Crystal	Case	Functional	Remark	Result
bimolecular gas-phase abstraction step CH$_{3}$ + NbCl$_{5}$ → CH$_{3}$Cl + NbCl$_{4}$	-	ωB97M-V//ωB97X-D3(BJ)	this method missed its lab check on activation energies	enthalpy barrier at 298 K with respect to the free reactants on the doublet potential energy surface 21.2 kJ mol⁻¹
gas-phase reaction Al(CH3CH(CH3)O)(CH3)2 + SiH(NH2)3 → AlH(CH3CH(CH3)O)(CH3) + Si(CH3)(NH2)3	second reactant: a molecular model of a hydride on nitride; surface modeled: silicon nitride	r2SCAN-D4//ωB97X-D3(BJ)	not checked against measurements; another of the model's groups binds in the highest saddle, which may lie too low	enthalpy of the singlet transition state relative to the separated reactants at 298 K 31.3 kJ mol⁻¹
gas-phase insertion TiCpCl3 + SiCl2 → Ti(SiCl3)CpCl2	-	PBE0-D3(BJ)//ωB97X-D3(BJ)	the same calculation in ωB97M-V missed its lab check on activation energies	enthalpy of the singlet transition state relative to the separated reactants at 298 K -24.5 kJ mol⁻¹
the gas-phase reaction Si(NEt2)4 → SiH(NEt2)3 + EtN=CHMe	-	ωB97M-V//PBE0-D3(BJ)	not checked against measurements	ΔH‡_298K for a single step 328.9 kJ mol⁻¹; G$_{TS}$ − G$_{reactants}$ at 298 K and 1 bar, single step 329 kJ mol⁻¹; G$_{TS}$ − G$_{reactants}$ at 500 K and 1 bar, single step 328 kJ mol⁻¹; G$_{TS}$ − G$_{reactants}$ at 700 K and 1 bar, single step 328 kJ mol⁻¹
the gas-phase reaction MoO2Br2 + SiH3OH → MoO2(OSiH3)Br + HBr	second reactant: a molecular model of a lone silanol, in its smallest model; surface modeled: silica	PBE0-D3(BJ)//ωB97X-D3(BJ)	not checked against measurements	enthalpy of the singlet transition state relative to the separated reactants at 298 K 32.9 kJ mol⁻¹
gas-phase abstraction Rh(Me-amd)(CO)2 + OH → Rh(CH3NC(CH2)NCH3)(CO)2 + H2O	Me-amd: N,N'-dimethylacetamidinate	PW6B95-D3(BJ)//ωB97X-D3(BJ)	the same calculation in ωB97M-V missed its lab check on activation energies	enthalpy barrier at 298 K with respect to the free reactants on the doublet potential energy surface -28.7 kJ mol⁻¹
gas-phase ligand-exchange reaction NbBr$_{5}$ + SiH$_{2}$Cl$_{2}$ → NbBr$_{4}$Cl + SiH$_{2}$BrCl	-	r2SCAN-D4//ωB97X-D3(BJ)	not checked against measurements	enthalpy of the singlet transition state relative to the separated reactants at 298 K 71.9 kJ mol⁻¹
gas-phase reaction InCl3 + H2S → InCl2(SH) + HCl	-	CCSD(T)//PBE0-D3(BJ)	not checked against measurements; the saddle lies below the separated products; the barrier from the reactants' complex may be much higher	one-step activation enthalpy at 298 K relative to the separated reactants 3.0 kJ mol⁻¹
gas-phase ligand-exchange reaction SiH$_{3}$N(CH$_{3}$)$_{2}$ + SiH$_{2}$I$_{2}$ → SiH$_{3}$I + SiH$_{2}$IN(CH$_{3}$)$_{2}$	-	ωB97M-V//ωB97X-D3(BJ)	not checked against measurements	enthalpy of the singlet transition state relative to the separated reactants at 298 K 44.6 kJ mol⁻¹
gas-phase reaction Mn(iPr-amd)2 + NH3 → Mn(NH2)(iPr-amd) + HiPr-amd	iPr-amd: N,N'-diisopropylacetamidinato	ωB97M(2)//PBE0-D3(BJ)	not checked against measurements; the saddle lies below the separated products; the reactants first form a complex; the barrier from the reactants' complex may be much higher	one-step activation enthalpy at 298 K relative to the separated reactants -7.7 kJ mol⁻¹
gas-phase oxidative addition Rh(acac) + N2H4 → Rh(acac)(NH2)2	acac: acetylacetonate	r2SCAN-D4//ωB97X-D3(BJ)	the same calculation in ωB97M-V missed its lab check on activation energies; a ground state's spin is unsure	298 K activation enthalpy for the triplet channel measured from the separated-reactant asymptote -48.0 kJ mol⁻¹
gas-phase reaction Mo(NMe2)4 + H2O → Mo(NMe2)3(OH) + HNMe2	-	ωB97M(2)//PBE0-D3(BJ)	not checked against measurements; the barrier from the reactants' complex may be much higher	one-step activation enthalpy at 298 K relative to the separated reactants 4.6 kJ mol⁻¹
gas-phase reaction AsH2(NEt2) → AsH + HNEt2	-	ωB97M-V//PBE0-D3(BJ)	not checked against measurements; the products need a change of spin	ΔH‡_298K for a single step 173.2 kJ mol⁻¹; G$_{TS}$ − G$_{reactants}$ at 298 K and 1 bar, single step 174 kJ mol⁻¹; G$_{TS}$ − G$_{reactants}$ at 500 K and 1 bar, single step 174 kJ mol⁻¹; G$_{TS}$ − G$_{reactants}$ at 700 K and 1 bar, single step 175 kJ mol⁻¹
the gas-phase abstraction Ru(C2H5)Cp(CO)2 + CH3 → Ru(C2H4)Cp(CO)2 + CH4	-	r2SCAN-D4//ωB97X-D3(BJ)	the same calculation in ωB97M-V missed its lab check on activation energies	enthalpy barrier at 298 K with respect to the free reactants on the doublet potential energy surface 23.8 kJ mol⁻¹
gas-phase reaction SiH3(hmds) → SiH2 + SiMe3(NHSiMe3)	hmds: bis(trimethylsilyl)amido	PBE0-D3(BJ)	not checked against measurements; the saddle lies below the separated products	ΔH‡_298K for a single step 280.2 kJ mol⁻¹; S$_{TS}$ − S$_{reactants}$ at 298 K and 1 bar, single step 1 J/(mol K)
gas-phase abstraction Pt(MeCp)(CH3)3 + NH2 → Pt(MeCp)(CH2)(CH3)2 + NH3	-	ωB97M-V//ωB97X-D3(BJ)	this method missed its lab check on activation energies	enthalpy barrier at 298 K with respect to the free reactants on the doublet potential energy surface 19.7 kJ mol⁻¹
the gas-phase addition MoO2I2 + N2H4 → MoO(NH2NH)(OH)I2	-	ωB97M-V//ωB97X-D3(BJ)	not checked against measurements	enthalpy of the singlet transition state relative to the separated reactants at 298 K 55.2 kJ mol⁻¹
gas-phase reaction HCOOH → H2O + CO	-	rev-vdW-DF2//PBE0-D3(BJ)	the same calculation in ωB97M-V missed its lab check on main-group barriers	activation enthalpy ΔH‡ at 298 K, one step 252.7 kJ mol⁻¹
gas-phase formation of Hf(SiH$_{3}$)I$_{3}$ and SiH$_{3}$I from HfI$_{4}$ and Si$_{2}$H$_{6}$ by silylation	-	PBE0-D3(BJ)//ωB97X-D3(BJ)	not checked against measurements	enthalpy of the singlet transition state relative to the separated reactants at 298 K 115.9 kJ mol⁻¹
the gas-phase reaction Hf(CH3O)3Cp + cyclo[NHSiH2NHSiH2] → Hf(NHSiH2NHSiH2(cyclo[CHCHCHCHCH]))(CH3O)3	second reactant: a molecular model of a silazane ring of two Si; surface modeled: silicon nitride	ωB97M-V//ωB97X-D3(BJ)	not checked against measurements; another of the model's groups binds in the highest saddle, which may lie too low; a structure keeps a stray imaginary mode	enthalpy of the singlet transition state relative to the separated reactants at 298 K 62.7 kJ mol⁻¹
gas-phase abstraction Pt(CH3)2(cod) + OH → Pt(cyclo[CH2CH2CHCHCH2CHCHCH])(CH3)2 + H2O	cod: 1,5-cyclooctadiene	r2SCAN-D4//ωB97X-D3(BJ)	the same calculation in ωB97M-V missed its lab check on activation energies	enthalpy barrier at 298 K with respect to the free reactants on the doublet potential energy surface -44.7 kJ mol⁻¹
the gas-phase reaction Ti(OiPr)4 → Ti(OH)(OiPr)3 + propene	-	PBE0-D3(BJ)	not checked against measurements	ΔH‡_298K for a single step 245.6 kJ mol⁻¹; S$_{TS}$ − S$_{reactants}$ at 298 K and 1 bar, single step 13 J/(mol K)
gas-phase reaction Cu(OEt) → CuH + MeCHO	-	PBE0-D3(BJ)	not checked against measurements	ΔH‡_298K for a single step 99.4 kJ mol⁻¹; S$_{TS}$ − S$_{reactants}$ at 298 K and 1 bar, single step -7 J/(mol K)
the gas-phase reaction Si(OCH3)3(CH2CH2CH3) + Si(OH)(OSiH3)3 → Si(OCH3)2(CH2CH2CH3)(OSi(OSiH3)3) + CH3OH	second reactant: a molecular model of a lone silanol; surface modeled: silica	PBE0-D3(BJ)//ωB97X-D3(BJ)	not checked against measurements	enthalpy of the singlet transition state relative to the separated reactants at 298 K 48.5 kJ mol⁻¹